With r2SCAN+rVV10, we obtain for a bilayer of H-MoSTe (S-Mo-Te from the bottom) on WSe2 with its upper layer shifted 1/6 of the cell's long diagonal from AbA AcA stacking (sites lettered from the bottom, anions in capitals, strained to a common lattice, AbA BaB is at 1/3) (remark: not checked against measurements) an energy relative to AbA BaB stacking of 46.75 meV per unit cell, an interlayer spacing between the facing atomic planes of 3.489 Å and an electrostatic potential step (vacuum above minus below) of 1433.6 mV.
Calculations on WSSe on MoSe2 (bilayer, AbA CbC, S-W-Se bottom to top) (registry given bottom first, anions in caps, strained to a shared lattice constant a) with r2SCAN+rVV10 (remark: not checked against measurements) yield an energy relative to AbA BaB stacking of 16.36 meV per unit cell, an interlayer spacing between the facing atomic planes of 3.242 Å, an electrostatic potential step (vacuum above minus below) of 657.9 mV, an interlayer shear mode of rigid layers of 12.6 cm-1, an interlayer breathing mode of rigid layers of 26.0 cm-1 and an electron transfer from the lower layer to the upper of 1.61 ×10¹² cm⁻².
With r2SCAN+rVV10, we obtain for a bilayer of MoSSe (S-Mo-Se from the bottom) on MoSSe (Se-Mo-S from the bottom) in AbA AcA stacking (stacking listed bottom to top, anions in uppercase) (remark: not checked against measurements) an energy relative to AbA BaB stacking of 70.82 meV per unit cell and an interlayer spacing between the facing atomic planes of 3.668 Å.
Calculations on a bilayer of WSSe (S-W-Se from the bottom) on WSSe (Se-W-S from the bottom) in AbA CbC stacking (stacking listed bottom to top, anions in uppercase) with HSE06-D3(BJ) on r2SCAN+rVV10 geometries (remark: not checked against measurements; sensitive to the layer spacing, which this method didn't relax) yield an energy relative to AbA BaB stacking of 12.72 meV per unit cell.